Computed values

Q: What does r2SCAN give for an In atom (bonded to 5 O; to 6 O without the defect; 3.08 Å from the defect) at an O vacancy holding one H (charge +1; as H on metal; the missing O was bonded to 3 Ga; nearest metals Ga at 1.9 Å, Ga at 1.9 Å, Ga at 2.6 Å, In at 3.2 Å and Ga at 3.3 Å) in a-InGaO (In:Ga = 1:2) (remark: such values missed their lab check, which had only other elements; a learned potential made the glass)?
A: The C_Q (e²qQ/h) of ¹¹⁵In is -387 MHz and the EFG tensor asymmetry is 0.62.

Q: What does r2SCAN give for an O atom (bonded to 3 Ga; 3.35 Å from the defect) at an O vacancy (charge 0; the missing O was bonded to 3 Ga; nearest metals Ga at 1.4 Å, Ga at 1.5 Å, Ga at 2.8 Å, Ga at 3.2 Å and Ga at 3.3 Å) in a-Ga2O3 (remark: not checked against measurements; a learned potential made the glass; with the core hole its sign may differ)?
A: The O 1s XPS binding energy shift (initial-state approximation) referenced to the mean of all O sites in the defect-free film is 0.51 eV and the change in the atom's initial-state O 1s binding energy on introducing the defect is 0.01 eV.

Task: estimate the HSE06 result for an N-decorated O vacancy near the SiO2/Si(001) interface in model 3 (0.4 Å into the amorphous SiO2 from interface 1) (remark: one site in one model; the defect moves or rebonds away from this site; its rebonding leaves an atom further out short of a bond; not checked against measurements).
Answer: N binding energy at fixed charge state q = 0 (free-atom reference, positive = bound) 6.22 eV and binding energy Eb with respect to a free N atom (EF at the Si CBM, Eb > 0 if bound) 6.22 eV

Task: estimate the PBEsol result for the band of the Si-O stretch of OH bonded to Si (mixed with the bend of OH bonded to Si; motion of the slab's own bonds; 6 modes per cell) at the reacting site before the step O-H* + SiMe3(NMe2) → O-SiMe3* + HNMe2 on α-cristobalite SiO2(101) with 4.9 single silanols per nm² (1.6 nm² cell) (remark: not checked against measurements).
Answer: integrated IR absorption intensity per cell, polarised along the surface normal 400 km/mol